Q: What does r²SCAN give for Ag3PS4 (Pmn2_1, orthorhombic)?
A: The calculated density is 4.66 g/cm^3, the energy relative to competing phases is -21 meV per atom and the cohesive energy of the solid is 3.24 eV/atom.

Q: What does r²SCAN give for Na7O2Cl3 (I4/mmm)?
A: The modulus of elasticity in shear is 21 GPa and the elastic modulus is 52 GPa.

Task: estimate the r2SCAN+rVV10 result for the (110) surface plane of In2TeS2 (I4_1md, tetragonal).
Answer: surface energy 0.49 J m-2

Task: estimate the r²SCAN result for Ba5Y3S8 (R-3m, rhombohedral).
Answer: calculated density 4.55 g/cm^3, energy relative to competing phases 51 meV per atom, cohesive energy of the solid 5.20 eV/atom and DOS(EF) 0.34 per eV per atom

Q: What does PBEsol+DMFT at 600 K with a fixed double counting give for Co5Ni (P-62m, hexagonal)?
A: The magnetic-ion contribution to the states at the poorer edge of the DMFT gap (0 if there is no gap or a wide band sets it) is 0.00 %.

Q: What does r²SCAN give for the (0001) surface plane of IrCu3 (R-3m, rhombohedral)?
A: The surface energy is 1.54 J m-2.

Task: estimate the r²SCAN result for YFe2Si2 (I4/mmm) (no spin).
Answer: ΔEf -0.49 eV/atom

Q: What does r2SCAN+DMFT at 600 K with a fixed double counting give for FeCo (Fd-3m)?
A: The magnetic-ion contribution to the states at the poorer edge of the DMFT gap (0 if there is no gap or a wide band sets it) is 0.00 % and the average long-lived magnetic moment of the Fe atoms from DMFT is 1.95 μB.

Task: estimate the r2SCAN+U result for MnSnF4 (Cmc2_1, orthorhombic).
Answer: calculated density 4.47 g/cm^3 and energy relative to competing phases 18 meV per atom

Q: What does r²SCAN give for LiCoMnO4 (Imma, orthorhombic)?
A: The K0 is 161 GPa.

Q: What does HSE06 give for chalcopyrite CdGeAs2 (I-42d)?
A: The volume per atom is 25.3 Å³ per atom.

Q: What does r²SCAN give for NaLa2TaO6 (P21/c)?
A: The ΔEf is -3.35 eV/atom.